DFT results

Task: estimate the HISS+SOC result for a (010)-oriented monoclinic PtPdTe$_2$Se$_2$ surface (Pc, No. 7) (6.5 Å film).
Answer: calculated direct band gap 1.721 eV

Task: estimate the DFT (PBEsol) result for a (11-20)-oriented rhombohedral KRhSe$_2$ surface (R3m, No. 160) (9.6 Å film) (remark: doubtful: the gap is so narrow that the bands may be crossed or inverted).
Answer: calculated direct band gap 0.176 eV